Calculated properties

Q: What does r²SCAN give for hydrogen solute at the Σ11[1$\bar{1}$0](113) symmetrical tilt grain boundary in face-centered cubic iridium (1 solute atom per 0.86 nm²) (remark: not checked against measurements)?
A: The free-surface segregation energy from an interstitial site in bulk Ir (negative if bound) (solute left where the cleavage finds it) is -1.76 eV.